First-principles data

Crystal	Space group	Method	Shear modulus (Hill average) [GPa]	Young's modulus (Hill average) [GPa]	Poisson's ratio (Hill average)	Longitudinal speed of sound in a polycrystal [km/s]	Transverse speed of sound in a polycrystal [km/s]	Elastic Debye temperature [K]
NbSi2C3	Imm2, #44	PET-OMat-S (machine-learned potential)	77.47	204.6	0.321	8.195	4.211	618.0